Simulation summary

Compound, System, Theory, Remark, Energy change on moving the solute from a substitutional site in bulk CoSi2 to the segregation site [eV]
Al substituting for Si at the coincidence interface of Si-terminated CoSi2(111) with β-Si3N4(0001), "substituting for Si 0.7 Å from the interface plane, one solute atom per 0.49 nm², matched at 4:1 surface cells, rotated by 0°, Si3N4 strained by -1.2% and -1.2%", r2SCAN meta-GGA, "not checked against measurements; an idealized interface, with no sites tried inside the Si3N4", -0.34
Al on the Si sublattice at the Σ5 (310)[001] symmetric tilt GB of CoSi2 with the fluorite structure, "substitutional at a Si site 0.2 Å from the GB plane, one solute per 0.89 nm²", r2SCAN meta-GGA, not checked against measurements, -0.43
S occupying an interfacial Si site in the coincidence-matched Si-terminated CoSi2(111)/Ta-terminated WC-type TaN(0001) heterostructure, "substitution at the most compressed Si site, coverage one solute per 0.86 nm², 7 and 12 surface cells matched, relative rotation 10.9°, TaN strained -2.2% and -2.2%", r2SCAN meta-GGA, "not checked against measurements; an idealized interface, with no sites tried inside the TaN", -0.26